Calculated properties

crystal	space group	method	remark	total magnetic moment per atom [μB per atom]
C4H12CuN2O4	P21/c	mTASK	doubtful: the run may have ended in a false, metastable or unconverged electronic or spin state	0.04